Calculated properties

r2SCAN gives the (001) surface of RuNiSi [Pnma] (10.4 Å film) an E_surf of 2.72 J/m^2.
EAM (force field) gives the (10-10) surface of TiTaAl [P63/mmc] (7.9 Å film) an E_surf of 1.26 J/m^2.
MACE-MPA-0 (machine-learned potential) gives the (010) surface of calcium tungstate [#13] (film thickness 17.3 Å) an E_surf of 0.50 J/m^2.
HSE06 gives the (100) surface of Sc5SiS5 [C2/m] (16.5 Å film) (remark: doubtful: it includes the strain energy of another functional's geometry) an E_surf of 1.55 J/m^2.
PET-MAD-S 1.6 (machine-learned potential) predicts that the (110) surface of Ra2YMoO6 [Fm-3m] (11.9 Å film) has an E_surf of 1.26 J/m^2.
SevenNet-0 (machine-learned potential) gives the (11-20) surface of CoPdNi2 [P-6m2] (5.1 Å film) an E_surf of 1.82 J/m^2.
PBEsol+U gives the (11-20) surface of CsTlZn2Sb2 [#164] (film thickness 11.3 Å) (remark: doubtful: it includes the strain energy of another functional's geometry) an E_surf of 0.38 J/m^2.
r²SCAN+SOC gives the (010) surface of Mg2Cd3Se2Te3 [#8] (film thickness 4.5 Å) (remark: doubtful: it includes the strain energy of another functional's geometry) an E_surf of 0.30 J/m^2.
PBEsol predicts that the (100) surface of gallium tantalate [#109] (film thickness 9.8 Å) has an E_surf of 1.08 J/m^2.
HSE06 gives the (110) surface of Ga-III [I4/mmm] (6.0 Å film) (remark: doubtful: it includes the strain energy of another functional's geometry) an E_surf of 0.58 J/m^2. Experiment gives Ga (Cmce) a mean surface energy of 0.767 J/m² (283 to 293 K).
r2SCAN gives the (10-10) surface of Fe7Co2 [P-3m1] (10.3 Å film) an E_surf of 2.80 J/m^2.
r²SCAN+D4 gives the (100) surface of MgCu2Zn4 [#139] (film thickness 9.5 Å) an E_surf of 1.42 J/m^2.
HISS gives the (11-20) surface of Y2CuAl3 [P3m1] (8.9 Å film) (remark: doubtful: it includes the strain energy of another functional's geometry) an E_surf of 1.47 J/m^2.
r2SCAN predicts that the (010) surface of La2Mn2CGe2 [#12] (film thickness 6.1 Å) (remark: doubtful) has an E_surf of 1.09 J/m^2.
HSE06 gives the (010) surface of TiV6Mo5 [#65] (film thickness 19.4 Å) (remark: doubtful: it includes the strain energy of another functional's geometry) an E_surf of 2.88 J/m^2.
SevenNet-l3i5 (machine-learned potential) gives the (101) surface of W4Rh5Zn [#123] (film thickness 10.9 Å) an E_surf of 2.28 J/m^2.
r²SCAN+rVV10 gives the (10-10) surface of TiAl2 [P63/mmc] (13.2 Å film) an E_surf of 1.82 J/m^2.
HISS gives the (110) surface of Pd2Au8Ag [#12] (film thickness 7.8 Å) (remark: doubtful: it includes the strain energy of another functional's geometry) an E_surf of 1.21 J/m^2.
r²SCAN-L predicts that the (100) surface of LuCu2Si2 [I4/mmm] (7.7 Å film) (remark: doubtful: it includes the strain energy of another functional's geometry) has an E_surf of 1.68 J/m^2.
vdW-DF predicts that the (100) surface of NbRuAu [#63] (film thickness 4.6 Å) (remark: doubtful: it includes the strain energy of another functional's geometry) has an E_surf of 2.02 J/m^2.
PET-OMAD-S (machine-learned potential) gives the (100) surface of La2Pt2Au [#127] (film thickness 11.5 Å) an E_surf of 1.03 J/m^2.
PBEsol gives the (100) surface of Mg2LaInSi [#107] (film thickness 4.4 Å) an E_surf of 1.02 J/m^2.
SevenNet-0 (machine-learned potential) predicts that the (100) surface of wurtzite-derived Mg2SbN3 (film thickness 10.3 Å) has an E_surf of 1.17 J/m^2.
PBEsol predicts that the (11-20) surface of HfZrN2 [#187] (film thickness 6.3 Å) has an E_surf of 2.77 J/m^2.